First-principles data

Compound; System; Functional; Electron affinity [eV]
Sn2TeSe; sheet; DFT (PBE); 3.42